Calculated properties

Q: What does r2SCAN, with independent particles give for Zr₃N₂ (space group #167)?
A: The extinction coefficient κ of the film at a wavelength of 248 nm is 1.75 and the refractive index n of the film at 248 nm is 2.51.

Q: What does r2SCAN+U with the gap of HSE06, with independent particles give for Cu₃MgV₄O₁₄ (space group #1)?
A: The extinction coefficient κ of the film at a wavelength of 248 nm is 0.57 and the refractive index n of the film at 248 nm is 2.65.

Task: estimate the r2SCAN+rVV10, with independent particles result for Cs₃Tl₇Bi₄ (space group #12).
Answer: extinction coefficient κ of the film at a wavelength of 248 nm 1.96 and refractive index n of the film at 248 nm 1.01

Q: What does r2SCAN, with independent particles give for BaPd₂In₂ (space group #129)?
A: The extinction coefficient κ of the film at a wavelength of 248 nm is 1.56 and the refractive index n of the film at 248 nm is 1.35.

Q: What does r2SCAN with the gap of HSE06, with independent particles give for mullite-type BiMn₂O₅?
A: The extinction coefficient κ of the film at a wavelength of 248 nm is 1.10 and the refractive index n of the film at 248 nm is 2.89.

Task: estimate the r2SCAN with the gap of HSE06, with independent particles result for BiRuO₄ (space group #14).
Answer: extinction coefficient κ of the film at a wavelength of 248 nm 1.13 and refractive index n of the film at 248 nm 2.27

Q: What does r2SCAN, with independent particles give for Mn4FeGa (space group C2/m)?
A: The extinction coefficient κ of the film at a wavelength of 248 nm is 2.33 and the refractive index n of the film at 248 nm is 1.82.

Task: estimate the r2SCAN, with independent particles result for GaSn₂Bi (space group #160).
Answer: extinction coefficient κ of the film at a wavelength of 248 nm 2.87 and refractive index n of the film at 248 nm 1.41

Task: estimate the r2SCAN with the gap of HSE06, with independent particles result for Aurivillius-phase SrBi₂Ta₂O₉ (space group #36).
Answer: extinction coefficient κ of the film at a wavelength of 248 nm 0.21 and refractive index n of the film at 248 nm 3.00

Q: What does r2SCAN with the gap of HSE06, with independent particles give for NiAs2O4 (space group P42/mbc)?
A: The extinction coefficient κ of the film at a wavelength of 248 nm is 0.29 and the refractive index n of the film at 248 nm is 2.45.

Q: What does r2SCAN, with independent particles give for ScGe (space group #63)?
A: The extinction coefficient κ of the film at a wavelength of 248 nm is 2.56 and the refractive index n of the film at 248 nm is 2.26.

Task: estimate the r2SCAN, with independent particles result for PdSnSe (space group #198).
Answer: extinction coefficient κ of the film at a wavelength of 248 nm 2.17 and refractive index n of the film at 248 nm 1.67

Task: estimate the r2SCAN+U with the gap of HSE06, with independent particles result for NiSb₂O₆ (space group #136).
Answer: extinction coefficient κ of the film at a wavelength of 248 nm 0.33 and refractive index n of the film at 248 nm 2.33

Q: What does r2SCAN, with independent particles give for Hf₂Fe₃Si (space group #194)?
A: The extinction coefficient κ of the film at a wavelength of 248 nm is 2.01 and the refractive index n of the film at 248 nm is 2.00.

Q: What does r2SCAN, with independent particles give for Ti₄GeN₂ (space group #63)?
A: The extinction coefficient κ of the film at a wavelength of 248 nm is 1.89 and the refractive index n of the film at 248 nm is 2.24.

Task: estimate the r2SCAN, with independent particles result for Ca₂AlO₄ (space group #139).
Answer: extinction coefficient κ of the film at a wavelength of 248 nm 0.00 and refractive index n of the film at 248 nm 1.80

Q: What does r2SCAN with the gap of HSE06, with independent particles give for Dy₆IrO₁₂ (space group #148)?
A: The extinction coefficient κ of the film at a wavelength of 248 nm is 0.07 and the refractive index n of the film at 248 nm is 2.09.

Q: What does r2SCAN+rVV10, with independent particles give for Ba3Cd2Bi2Sb2 (space group C2/m)?
A: The extinction coefficient κ of the film at a wavelength of 248 nm is 2.18 and the refractive index n of the film at 248 nm is 1.49.

Task: estimate the r2SCAN, with independent particles result for CaNiZn (space group #189).
Answer: extinction coefficient κ of the film at a wavelength of 248 nm 1.59 and refractive index n of the film at 248 nm 1.09

Q: What does r2SCAN+U with the gap of HSE06, with independent particles give for VP₂O₇ (space group #4)?
A: The extinction coefficient κ of the film at a wavelength of 248 nm is 0.59 and the refractive index n of the film at 248 nm is 1.96.

Task: estimate the r2SCAN with the gap of HSE06, with independent particles result for Ba₂CuIrO₆ (space group #87).
Answer: extinction coefficient κ of the film at a wavelength of 248 nm 0.35 and refractive index n of the film at 248 nm 1.74

Q: What does r2SCAN+rVV10, with independent particles give for Sc3MgIn4 (space group I4/mmm)?
A: The extinction coefficient κ of the film at a wavelength of 248 nm is 2.96 and the refractive index n of the film at 248 nm is 1.66.

Task: estimate the r2SCAN+rVV10 with the gap of HSE06, with independent particles result for BiSb₇Te₁₂ (space group #12).
Answer: extinction coefficient κ of the film at a wavelength of 248 nm 2.02 and refractive index n of the film at 248 nm 0.69

Q: What does r2SCAN+U with the gap of HSE06, with independent particles give for Cs2V5O13 (space group I4mm)?
A: The extinction coefficient κ of the film at a wavelength of 248 nm is 0.50 and the refractive index n of the film at 248 nm is 2.49.

Task: estimate the r2SCAN+U with the gap of HSE06, with independent particles result for Na₄Ni₅O₁₀ (space group #2).
Answer: extinction coefficient κ of the film at a wavelength of 248 nm 1.48 and refractive index n of the film at 248 nm 2.10

Q: What does r2SCAN, with independent particles give for Co₅Al₈ (space group #217)?
A: The extinction coefficient κ of the film at a wavelength of 248 nm is 3.04 and the refractive index n of the film at 248 nm is 2.67.

Task: estimate the r2SCAN with the gap of HSE06, with independent particles result for Zn₂VO₄ (space group #74).
Answer: extinction coefficient κ of the film at a wavelength of 248 nm 0.81 and refractive index n of the film at 248 nm 2.56

Q: What does r2SCAN, with independent particles give for Ba₅Pt₂Au₂ (space group #64)?
A: The extinction coefficient κ of the film at a wavelength of 248 nm is 1.78 and the refractive index n of the film at 248 nm is 1.47.

Q: What does r2SCAN+U with the gap of HSE06, with independent particles give for Gd3CuO6 (space group P-1)?
A: The extinction coefficient κ of the film at a wavelength of 248 nm is 0.28 and the refractive index n of the film at 248 nm is 2.09.

Q: What does r2SCAN+U with the gap of HSE06, with independent particles give for CuCr2O4 (space group I41/amd)?
A: The extinction coefficient κ of the film at a wavelength of 248 nm is 0.21 and the refractive index n of the film at 248 nm is 2.36.

Q: What does r2SCAN, with independent particles give for DyNiZn (space group P-62m)?
A: The extinction coefficient κ of the film at a wavelength of 248 nm is 2.05 and the refractive index n of the film at 248 nm is 1.39.

Q: What does r2SCAN, with independent particles give for thiospinel CuTi₂S₄?
A: The extinction coefficient κ of the film at a wavelength of 248 nm is 1.88 and the refractive index n of the film at 248 nm is 2.18.